Computed values

At the GW (G0W0 from r²SCAN) level, monoclinic Al4TiO8 (space group C2/m) shows a calculated band gap of 5.19 eV.
At the HSE06 hybrid DFT level, monoclinic PbCo2Cl6 (space group C2/m) shows a calculated band gap of 3.90 eV.
According to r2SCAN meta-GGA, cubic ScNiPdGa (space group F-43m) has a calculated band gap of 0.00 eV.
According to HSE06 hybrid DFT, monoclinic PdCr2Ta4Se12 (space group C2/m) has a calculated band gap of 0.00 eV.
At the r²SCAN+rVV10 level, Rb2YGaCl6 (space group R-3) shows a calculated band gap of 3.76 eV.
At the HSE06 hybrid DFT level, triclinic CsBe2TiF8 (space group P-1) shows a calculated band gap of 3.44 eV.
According to HSE06 hybrid DFT, cubic Rb2UNpSe6 (space group Fm-3m) has a calculated band gap of 0.70 eV.
At the r²SCAN+rVV10 level, tetragonal Ca5PoSe4 (space group I4/m) shows a calculated band gap of 2.21 eV.
According to r²SCAN+U+rVV10, monoclinic CsMgTiBr6 (space group C2) has a calculated band gap of 1.73 eV.
According to HSE06 hybrid DFT, trigonal MgHgSe2 (space group P3m1) has a calculated band gap of 1.11 eV.
According to HSE06 hybrid DFT, Sr(OH)2 (space group Pnma) has a calculated band gap of 5.92 eV.
At the HSE06 hybrid DFT level, monoclinic AlTaS4 (space group P2/m) shows a calculated band gap of 0.57 eV.
At the HSE06 hybrid DFT level, orthorhombic BiFeSe (space group Pbca) shows a calculated band gap of 0.00 eV.
At the r2SCAN meta-GGA level, orthorhombic BaNi2Al3 (space group Cmcm) shows a calculated band gap of 0.00 eV.
According to HSE06 hybrid DFT, Na5TbMo4O16 (space group I41/a) (remark: 4f levels left out) has a calculated band gap of 5.39 eV.
According to HSE06 hybrid DFT, rhombohedral Li4CeSc3S8 (space group R-3m) has a calculated band gap of 2.01 eV.
According to HSE06 hybrid DFT, LiCuCdF6 (space group P-31c) has a calculated band gap of 3.78 eV.
At the r²SCAN+rVV10 level, TlAgLaCl5 (space group C2/c) shows a calculated band gap of 3.70 eV.
At the HSE06 hybrid DFT level, rhombohedral Li4SrSb2 (space group R-3m) shows a calculated band gap of 1.18 eV.
According to r²SCAN+rVV10, LaBi3Se6 (space group P21/m) has a calculated band gap of 1.30 eV.
At the HSE06 hybrid DFT level, monoclinic Mn3(AsO4)2 (space group P21/c) shows a calculated band gap of 3.20 eV.
At the HSE06 hybrid DFT level, monoclinic K2Y2NpSe6 (space group C2/m) shows a calculated band gap of 2.47 eV.
At the r²SCAN+rVV10 level, monoclinic (I2)(AsF6) (space group C2/m) shows a calculated band gap of 0.58 eV.
According to r2SCAN meta-GGA, tetragonal La2Cu4ZnAl3 (space group P-4m2) has a calculated band gap of 0.00 eV.
At the HSE06 hybrid DFT level, orthorhombic SrHF (space group Pnma) shows a calculated band gap of 4.90 eV.
According to r²SCAN+U, Ba2BiPuO6 (space group C2/m) has a calculated band gap of 1.65 eV.
At the HSE06 hybrid DFT level, cubic Fr2RbAlCl6 (space group Fm-3m) shows a calculated band gap of 6.06 eV.
According to HSE06 hybrid DFT, AgVO(AsO4) (space group C2/c) has a calculated band gap of 1.82 eV.
At the r²SCAN+rVV10 level, triclinic C21H15BrO (space group P-1) shows a calculated band gap of 3.05 eV.
At the r²SCAN+U level, tetragonal CuIr2O6 (space group P42/mnm) shows a calculated band gap of 0.00 eV.
According to r2SCAN meta-GGA, tetragonal NaAuO (space group I4/mmm) has a calculated band gap of 1.63 eV.
At the HSE06 hybrid DFT level, CaY2HfAs4 (space group P2/m) shows a calculated band gap of 0.00 eV.